adsorbate-free Co(0001), surface Co atom (bonded to 9 Co, and to Cl and Ti of the adsorbate; 0.2 Å above the adsorbate-free surface's top heavy atom) beside the adsorbed product of the step TiCl4 → TiCl3* + Cl*, coverage 1.19 per nm²
functional: r²SCAN ΔSCF on r²SCAN+rVV10 geometries
remark: its lab check passed, but had no case like this; its calibration, in a metal, may not carry over; the product may have lower forms; about the mean of a spin-split line
Co 2p3/2 core-level binding energy relative to E_F (calibrated against one experimental peak): 778.30 eV